DFT results

H at an interstitial site in amorphous In-Ga-Zn oxide (In:Ga:Zn = 1:4:1 at. ratio) by DD-PBE0 (remark: a learned potential made the glass; not checked against measurements) -> site-to-site standard deviation of the charge transition level ε(+1/-1) with the -1 state restricted to the hydride 0.27 eV
slab model of the monoclinic ZrO2 (110) surface (P21/c, free-standing, 8 cation layers), O → NH substitution, 1 per 39 Å² on each side by r2SCAN+rVV10 (remark: not checked against measurements; sensitive to the arrangement of H; the k-mesh can miss a band edge) -> mean IE of the two faces 5.45 eV, mean electron affinity of the two faces 1.55 eV, computed band gap Eg (counting any surface states) 3.90 eV
gaseous SiF3(OMe), name: trifluoro(methoxy)silane by ωB97M-V//ωB97X-D3(BJ) -> change in cation energy upon geometry optimization from the neutral structure -0.84 eV
gaseous BiF4, name: bismuth tetrafluoride by ωB97M-V without VV10//ωB97X-D3(BJ) (remark: not checked against measurements) -> mean static electronic polarizability ⟨α⟩ 7.24 Å^3
aluminum nitride, Vac_N–Li_Al complex, global-minimum configuration found for each charge state by HSE06 (remark: not checked against measurements) -> relaxation volume in charge state +1 with the Fermi level at the valence band maximum 8.2 Å^3, defect relaxation volume in charge state +1 at EF = E_CBM 15.2 Å^3, slope of defect formation energy vs. (001) biaxial tensile strain, charge state +1, Fermi level at VBM -111 meV/%, dE_f/dε for uniaxial stress ∥ [100] (ε > 0 in tension, q = +1, EF = E_VBM, min. over orientations) -50 meV/%, maximum strain derivative of the defect formation energy over orientations, uniaxial tension along [100], charge state +1, Fermi level at the VBM -34 meV/%
conversion of adsorbed Ti(NH)I2 and adsorbed hydrogen into adsorbed Ti(NH)I and adsorbed HI on N/Ti-terminated TiN(100) by harmonic transition-state theory on r2SCAN+rVV10//rev-vdW-DF2 (remark: the same calculation in rev-vdW-DF2 missed its lab check on barriers; only an estimate, as no saddle converged) -> 200 °C forward rate constant per site at unit coverages, log10(k/s⁻¹) -10.6, 300 °C forward rate constant per site at unit coverages, log10(k/s⁻¹) -6.2, 400 °C forward rate constant per site at unit coverages, log10(k/s⁻¹) -3.1, log₁₀(k_−1/s⁻¹), reverse step, per site with θ = 1 for each reacting adsorbate, T = 300 °C 13.1
N_O in amorphous In-Ga-Zn-O (In:Ga:Zn = 1:3:2), O site originally coordinated by Ga (1.87 Å) and two In (2.07, 2.07 Å), EF at the CBM, referenced to ½N2 and ½O2 by HISS (remark: a learned potential made the glass; not checked against measurements, and a related check on crystals missed; a single hole may be bound too weakly; one site in one model) -> E^f (q = 0) 4.69 eV
bare Rh(111), O atom (in CO; bonded to C) of reacted Co(CO)3(NO) (split into C2CoNO3 (on Rh) and CO (on Rh)), coverage 1.01 per nm² by RPBE ΔSCF on r2SCAN+rVV10 geometries (remark: its lab check passed, but had no case like this; other products may be lower) -> O 1s binding energy (referenced to the Fermi level, calibrated to one measured line) 530.35 eV
SiH2ClBr → SiHClBr + H (gas phase) by ωB97M-V//ωB97X-D3(BJ) (remark: not checked against measurements) -> bond dissociation energy at 0 K 3.86 eV
hydrolysis of the Si–Ge bond in the SiGe cluster model SiH(GeH3)2-GeH3 by H2O in aqueous solution, neat H₂O, associative path, 3 added explicit H₂O by PBE0-D3(BJ)/SMD//B3LYP-D4 (remark: this method missed its lab check; in ωB97M-V/SMD it lies below a neighboring minimum, so is no barrier from that side) -> ΔG‡(TS1) relative to separated reactants (Si–O formation + 2 H transfers, 25 °C) 111.3 kJ/mol, Gibbs energy of the Si–Ge cleavage transition state (TS2) at 25 °C measured from the reactants at infinite separation 120.0 kJ/mol
tungsten disilicide in I4/mmm, no. 139, C11b, compression ∥ [001], all other σij = 0 by r²SCAN -> small-strain Young's modulus 552 GPa
CH2CHCHCH2* dissociation to CH2CHCCH2* + H* at the (211) surface of iridium by optB88-vdW//rev-vdW-DF2 (remark: not checked against measurements) -> reaction energy E_rxn, non-interacting separate adsorbates 0.28 eV
bare amorphous InGaZnO4, Zn atom (bonded to 2 C, and to O and Zn of the surface) of intact adsorbed ZnEt2, coverage 0.86 per nm² by r2SCAN ΔSCF on r2SCAN+rVV10 geometries (remark: not checked against measurements; one small patch, and a learned potential made the glass; at best metastable, as a reacted form is lower) -> core-level Zn 2p3/2 binding-energy shift (relative to Zn bonded to 2 C in gaseous ZnEt2) -0.45 eV, initial-state part of the Zn 2p3/2 shift (relative to Zn bonded to 2 C in gaseous ZnEt2) 0.75 eV, final-state (screening) part of the Zn 2p3/2 shift (relative to Zn bonded to 2 C in gaseous ZnEt2) -1.20 eV
polar orthorhombic HfO2 containing Sn on 6.25% of cation sites and uncompensated V_O on 3.12% of O sites, no applied stress, one quasirandom Hf30Sn2O62 supercell, single-domain homogeneous reversal, Pbcm-mediated, O crossing from one side of the cation planes to the other by r2SCAN+rVV10 (remark: this method missed its lab check; real films switch at far lower fields) -> Ec (intrinsic, max. path slope, forward) 15.6 MV/cm, intrinsic Ec from the steepest slope of the path (backward) 16.1 MV/cm
methylated a-SiO2 slab modeling SiOCH, bearing 2.8 Si-CH3 groups and 1.4 OH groups per nm², reaction O-H* + HfCl4 → O-HfCl3* + HCl, 1.45 nm² surface unit cell by r2SCAN+rVV10 (remark: not checked against measurements; one patch of a glass that a learned potential made; the slab may have a lower form) -> reaction energy from the separated reactants to the adsorbed products -0.51 eV, reaction energy from the separated reactants to the separated products -0.18 eV, ΔEr for non-interacting reactants going to non-interacting products, with the surface annealed -0.28 eV, ΔE_des (gaseous product) 0.34 eV
amorphous In-Ga-Zn-O (In:Ga:Zn = 4:2:3), Ga atom (bonded to 4 O; 3.16 Å from the defect) at an O vacancy holding one H (charge +1; as H on metal; the missing O was bonded to 1 In, 1 Ga and 1 Zn; nearest metals Ga at 2.0 Å, Zn at 2.0 Å, In at 2.2 Å, In at 3.2 Å and In at 3.3 Å) by r²SCAN (remark: not checked against measurements; a learned potential made the glass; includes a lasting rearrangement of the glass; without the cell's charged background, about 0.2 eV higher per unit of positive charge; with the core hole its sign may differ) -> initial-state chemical shift of the Ga 1s binding energy from its mean in the defect-free film -0.45 eV, initial-state contribution to the Ga 1s binding energy shift, referenced to the same atom with no defect present -0.11 eV
near-interface Si dangling bond (back bonds: 2 N, 1 O) in Si2N2O on Si(001), 3.5 Å into the amorphous Si2N2O from interface 1, total charge 0, reaction: Si• + HCl → Si-Cl + H by r2SCAN+rVV10 (remark: one path at one site in one model; an end point may not be fully relaxed; the products have a lower arrangement; not checked against measurements) -> final-state energy on the reaction path, measured from the unreacted neutral dangling bond and isolated HCl 0.77 eV
gas-phase dipolar dissociation e⁻ + AlH(OH2) → AlH⁻ + H2O⁺ + e⁻ by B2GP-PLYP-D3(BJ)//ωB97X-D3(BJ) (remark: not checked against measurements; a structure keeps a stray imaginary mode) -> thermodynamic threshold energy at 0 K 12.71 eV
EtSH adsorbed on Si(100)-(2×1), with one OH and one H on each dimer, and every OH on the same side of the row, undissociated, 0.85 molecules/nm² by r2SCAN+rVV10 -> deformation energy of the substrate 0.07 eV, distortion energy of the adsorbate, E_dist,ads 0.01 eV, ΔE_int of the deformed adsorbate and slab -0.64 eV, dispersion component of the adsorption energy from the nonlocal correlation functional -0.21 eV
clean Si-Co-Si trilayer-terminated CoSi2(111), O atom (in OS; bonded to S, and to Si of the surface) of reacted SOCl2 (split into OS (on Co and Si) and 2 × Cl (on Co and Si)), adsorbate coverage of 0.91 per nm² by r2SCAN ΔSCF on r2SCAN+rVV10 geometries (remark: not checked against measurements; other products may be lower) -> chemical shift of the oxygen 1s binding energy relative to oxygen bonded to sulfur in SOCl2 vapour, corrected by adding the work function of the adsorbate-free surface -3.01 eV, initial-state contribution to the O 1s core-level shift relative to O bonded to S in gas-phase SOCl2, with the work function of the adsorbate-free surface added 0.15 eV, core-hole screening part of the O 1s CLS relative to O bonded to S in an isolated SOCl2 molecule, with the pre-adsorption surface work function added to the binding energy -3.16 eV
interstitial Sn inside the layer in free-standing monolayer 1T-SnSe2 by rev-vdW-DF2 (remark: depends on the cell's size; a carrier spreads over the cell; the same atoms are lower as another defect; not checked against measurements) -> binding energy of the free neutral atom to the sheet (positive if bound) 2.96 eV
gaseous triphenylbismuth (BiPh3), C atom (bonded to H and 2 C; the highest in binding energy of 3 such; one of 3 alike), isolated molecular species by RPBE ΔSCF on r2SCAN+rVV10 geometries (remark: its lab check passed, but lacked some of these elements) -> C 1s BE (vs. E_vac, one-point calibration to experiment) 289.79 eV, ΔBE(C 1s) vs. gas-phase CH4 (reference C bonded to 4 H) -1.05 eV
gaseous SiMe2(OEt)2, name: diethoxydimethylsilane by ωB97X-D3(BJ) -> Hirshfeld charge of the silicon atom 0.47 e, sum of Hirshfeld atomic charges within each CH3 ligand -0.08 e, Hirshfeld charge on each ethoxo ligand -0.15 e
amorphous In-Ga-Zn oxide (In:Ga:Zn = 1:1:4), Zn atom (neighbours O at 1.92, 1.96, 1.97 and 2.08 Å; nearest metal In at 2.89 Å; 2.33 Å from the defect) at interstitial H (charge +1; as a hydroxyl; nearest metals Zn at 2.3 Å, Zn at 2.4 Å, Zn at 2.5 Å, Zn at 2.6 Å and In at 2.7 Å) by r²SCAN (remark: such values missed their lab check; a learned potential made the glass; the sign means little, as η is near 1) -> C_Q(⁶⁷Zn) -18.3 MHz, EFG asymmetry parameter η 0.90